Computed values

r²SCAN+rVV10 run on PdAs2S4 (space group P-3m1) finished: magnetic moment = 0.0 μB per atom
DFT (r2SCAN) run on tetragonal Ba2HfNb4O9 (space group P4/mmm, tetragonal) finished: magnetic moment = 0.0 μB per atom
DFT (r2SCAN) run on BaYO(BO3) (space group Pnma) finished: magnetic moment = 0.0 μB per atom
DFT (r2SCAN) run on Ti2InC2 (space group I4/mmm) finished: magnetic moment = 0.0 μB per atom
r²SCAN+rVV10 run on trigonal Bi4NiScZn3 (space group P3, trigonal) (remark: the magnetic order is undecided) finished: magnetic moment = 0.0 μB per atom
r²SCAN+rVV10 run on tetragonal BeCs2Mn4P4 (space group P-4m2, tetragonal) finished: magnetic moment = 0.0 μB per atom
DFT (r2SCAN) run on tetragonal OSr2Te (space group I-42d, tetragonal) finished: magnetic moment = 0.0 μB per atom
r²SCAN+rVV10 run on Gd2RuO5 (space group P21/c) (remark: the magnetic order is undecided) finished: magnetic moment = 0.2 μB per atom
DFT (r2SCAN) run on tetragonal CuGaTi6 (space group I4/mmm, tetragonal) finished: magnetic moment = 0.0 μB per atom
r²SCAN+rVV10 run on monoclinic GeSn3Te4 (space group Pm, monoclinic) finished: magnetic moment = 0.0 μB per atom
r²SCAN+U run on Sc2GaTiO6 (space group P-31c) finished: magnetic moment = 0.0 μB per atom
DFT (r2SCAN) run on tetragonal As2Ba8Cr4Hf5O20Sc2V2 (space group P4/mmm, tetragonal) (remark: the magnetic order is undecided) finished: magnetic moment = 0.2 μB per atom
DFT (r2SCAN) run on orthorhombic GaHfN (space group Pmn21, orthorhombic) finished: magnetic moment = 0.0 μB per atom
DFT (r2SCAN) run on cubic N4Ti2V (space group Fd-3m, cubic) finished: magnetic moment = 0.0 μB per atom
r²SCAN+rVV10 run on LiCl (space group F-43m) finished: magnetic moment = 0.0 μB per atom
DFT (r2SCAN) run on tetragonal AuO4Ta (space group P42/mcm, tetragonal) finished: magnetic moment = 0.0 μB per atom
DFT (r2SCAN) run on monoclinic O3SrTc (space group C2/c, monoclinic) finished: magnetic moment = 0.0 μB per atom
DFT (r2SCAN) run on tetragonal CMn2V2 (space group P4/nmm, tetragonal) finished: magnetic moment = 0.0 μB per atom
r²SCAN+U run on orthorhombic MgNiO4Ru (space group Imma, orthorhombic) finished: magnetic moment = 0.0 μB per atom
DFT (r2SCAN) run on orthorhombic B3CoFe3 (space group Pnma, orthorhombic) finished: magnetic moment = 1.2 μB per atom
r²SCAN+rVV10 run on hexagonal AuNNiO5 (space group P63/m, hexagonal) finished: magnetic moment = 0.0 μB per atom
DFT (r2SCAN) run on monoclinic AlCo4GaU4 (space group P2/m, monoclinic) finished: magnetic moment = 0.0 μB per atom
r²SCAN+U run on cubic CdHoMnO6Sc (space group F-43m, cubic) (remark: 4f moments left out) finished: magnetic moment = 0.0 μB per atom
r²SCAN+rVV10 run on monoclinic Bi2FeTe5 (space group P21/c, monoclinic) finished: magnetic moment = 0.0 μB per atom
r²SCAN+U+rVV10 run on orthorhombic Cl7Fe2K2 (space group Imma, orthorhombic) (remark: the magnetic order is undecided) finished: magnetic moment = 0.1 μB per atom
hybrid DFT (HSE06) run on tetragonal In2MgSe4 (space group I-4, tetragonal) finished: magnetic moment = 0.0 μB per atom
DFT (r2SCAN) run on monoclinic Sb3SnSrY (space group P21/m, monoclinic) finished: magnetic moment = 0.0 μB per atom
DFT (r2SCAN) run on monoclinic BGaO5Si (space group C2/c, monoclinic) finished: magnetic moment = 0.0 μB per atom
DFT (r2SCAN) run on FeSiAsTe (space group P1) finished: magnetic moment = 0.0 μB per atom
r²SCAN+rVV10 run on monoclinic Au2Te6U (space group C2/m, monoclinic) (remark: the magnetic order is undecided) finished: magnetic moment = 0.0 μB per atom
DFT (r2SCAN) run on orthorhombic Co3Ge3Zr (space group Cmcm, orthorhombic) finished: magnetic moment = 0.4 μB per atom
DFT (r2SCAN) run on orthorhombic In3N (space group Cmc21, orthorhombic) finished: magnetic moment = 0.0 μB per atom